Crystal	Space group	Method	Result
trigonal Ti₃VAl₂C₂	#156	PBEsol	formation energy -0.7 eV atom⁻¹
tetragonal NaHg₂GaTe₄	#121	r2SCAN	cell volume per atom 35 Å³/atom